When Mg7CuSi4 (space group Pm) (far pair) is calculated with r²SCAN, the minimum Cu–Cu separation is 4.078 angstrom.
We ran r²SCAN on monoclinic Al27Cu2Ni16 (space group Cm) (intermediate pair) and found that its minimum Cu–Cu separation is 4.011 angstrom.
We ran r²SCAN on tetragonal CuZn7Zr8 (space group I4/mmm) (near configuration) and found that its minimum Cu–Cu separation is 3.455 angstrom.
We ran r²SCAN on Ba4CuPt7 (space group C2221) (middle pair) and found that its minimum Cu–Cu separation is 4.898 angstrom.
When Ga7CuTe9 (space group P1) (far pair) is calculated with PBEsol, the minimum Cu–Cu separation is 4.400 angstrom.